Computed values

[r²SCAN] tetragonal Sr2LaMg intermetallic in P4mm: quadrupole coupling size (Mg) = 1.58 MHz, highest NQR line (Mg) = 0.474 MHz
[r²SCAN] tetragonal NiCuZn6 intermetallic in I4/mmm: unscreened plasma energy of free electrons = 7.72 eV, least unscreened plasma energy over polarisations = 6.49 eV, lowest plasmon = 12.99 eV, plasmonic quality −ε1/ε2 at 633 nm = 0.08, sunlight absorbed by an opaque piece = 27 %, daylight through a 10 nm film = 17 %
[r²SCAN] orthorhombic Pr2Zn5Pb intermetallic in Cmcm (remark: 4f levels left out): calculated band gap = 0.00 eV
[r²SCAN] orthorhombic Sc2PtGa3 intermetallic in Pmm2: states at the Fermi level = 0.48 per eV per atom
[r²SCAN] cubic strontium yttrium palladium oxide Sr2YPdO6 in Fm-3m: states at the Fermi level = 0.44 per eV per atom
[r2SCAN+rVV10] Ba2Ag2SbP in P-6m2: hole mass (in the ab plane) = 0.14 m_e, hole mass (along c) = 1.1 m_e
[r²SCAN] orthorhombic Ag3Sn intermetallic in Cmcm: states at the Fermi level = 0.25 per eV per atom
[r²SCAN] orthorhombic cesium plutonium niobium oxide CsPuNbO6 in Imma: hole mass (along b) = 2.2 m_e, hole mass (along a) = 8.4 m_e
[r²SCAN] monoclinic In4GaSn intermetallic in C2/m: volume = 26.5 Å³ per atom
[r²SCAN] tetragonal TaW2 intermetallic in I4/mmm: formation energy = -0.12 eV per atom
[r2SCAN+rVV10] monoclinic MgBi2 intermetallic in C2/m: width of hyperbolic range = 0.00 eV, mean interband ε2 from 800 to 2500 nm = 40
[r²SCAN] LiYMg2S4 in P2/m: distance to the next valence band = 0.03 eV